Calculated properties

With GGA-PBE, we obtain for the gadolinium tungsten boride GdWB4 (space group Cmmm, orthorhombic) a formation energy of -0.57 eV per atom.

Calculations on the barium yttrium bismuth oxide Ba2YBiO6 (space group R-3, rhombohedral) with r2SCANh yield a formation energy of -2.67 eV per atom.

With r²SCAN, we obtain for NaMn4As3 (space group P4/mmm) a formation energy of -0.49 eV per atom.

Calculations on the lanthanum platinum selenide La2PtSe4 (space group I-42d, tetragonal) with GGA-PBEsol yield a formation energy of -1.26 eV per atom.

With r2SCAN+D3, we obtain for HgAuSCl (space group P21/m) a formation energy of -0.37 eV per atom.

With r²SCAN, we obtain for Ba2MnZn2Sb2O2 (space group I4/mmm) a formation energy of -1.44 eV per atom.

With r²SCAN, we obtain for BaIr2Ga2 (space group I4/mmm) a formation energy of -0.58 eV per atom.

With r²SCAN, we obtain for Hf3Ta2Ge3C (space group I-42m) a formation energy of -0.50 eV per atom.

Calculations on KLiCoS2 (space group P21/c) with r²SCAN yield a formation energy of -1.13 eV per atom.

Calculations on Mn2Pt4HgGa (space group Cmmm) with GGA-PBE yield a formation energy of -0.34 eV per atom.

Calculations on GeClF3 (space group R3m, rhombohedral) with r²SCAN yield a formation energy of -2.12 eV per atom.

Calculations on LiAuF4 (space group P21/c) with r²SCAN yield a formation energy of -1.86 eV per atom.

Calculations on intermetallic GdPd2Pb (space group Fm-3m, cubic) with GGA-PBE yield a formation energy of -0.66 eV per atom.

Calculations on the thallium cobalt manganese oxide TlCoMn3O8 (space group Cm, monoclinic) with r2SCAN+rVV10 yield a formation energy of -1.84 eV per atom.

Calculations on ordered NaGe0.5Si0.5 (space group C2/c, monoclinic) with r²SCAN yield a formation energy of -0.14 eV per atom.

Calculations on the potassium platinum phosphide KPt2P (space group P4/nmm, tetragonal) with r²SCAN yield a formation energy of -0.53 eV per atom.

Calculations on the rubidium manganese selenide Rb2MnSe2 (space group Ibam, orthorhombic) with HSE yield a formation energy of -1.26 eV per atom.

With HSE06+D3, we obtain for the strontium magnesium bromide SrMg2Br6 (space group C2/m, monoclinic) a formation energy of -1.87 eV per atom.

Calculations on beta-LiAsSe2 with rev-vdW-DF2 yield a formation energy of -0.58 eV per atom.

With r2SCAN+rVV10, we obtain for Bi25O24Cl27 (space group Pm, monoclinic) (treated as non-magnetic) a formation energy of -1.47 eV per atom.

With GGA-PBE, we obtain for LaIr3Zn4 (space group P4/mmm) a formation energy of -0.28 eV per atom.

Calculations on ordered ThI0.5Br0.5Cl3 (space group C2, monoclinic) with r2SCAN+rVV10 yield a formation energy of -2.31 eV per atom.

Calculations on the lithium zinc silicide Li7Zn2Si (space group Imma, orthorhombic) (treated as non-magnetic) with r²SCAN yield a formation energy of -0.11 eV per atom.

Calculations on the lithium manganese nitride LiMn4N5 (space group I4/m, tetragonal) with r²SCAN yield a formation energy of -0.60 eV per atom.

Calculations on the copper platinum fluoride CuPtF6 (space group P-1, triclinic) with GGA-PBE yield a formation energy of -1.40 eV per atom.

Calculations on the calcium thorium fluoride CaThF6 (space group Pmma, orthorhombic) with r²SCAN yield a formation energy of -4.37 eV per atom.

In the lab, IrF6 (Im-3m) shows a formation enthalpy of -580 kJ/mol (cubic). Calculations on IrF6 (space group Im-3m) with GGA-PBE yield a formation energy of -1.50 eV per atom.

With r²SCAN, we obtain for ordered Cs0.5Rb0.5SCN (space group P1, triclinic) a formation energy of -0.52 eV per atom.

With r²SCAN, we obtain for the titanium molybdenum silicide Ti5MoSi4 (space group P4/m, tetragonal) a formation energy of -0.78 eV per atom.

Calculations on intermetallic La4CdPb (space group P-6m2, hexagonal) with r²SCAN yield a formation energy of -0.44 eV per atom.

With r²SCAN, we obtain for double perovskite Sr2ScReO6 a formation energy of -2.95 eV per atom.

With r2SCAN+D4, we obtain for WTe2O7 (space group Pmn21) a formation energy of -1.53 eV per atom.